DFT results

Q: What does DFT-LDA give for B5AlN4As2 (space group R3, No. 146)?
A: The mean electron mass is 0.92 electron masses.

Task: estimate the WC result for cubic CaSiO3 perovskite (space group Pm-3m) (-0.75% biaxial strain in the (001) plane).
Answer: mean electron mass 0.50 electron masses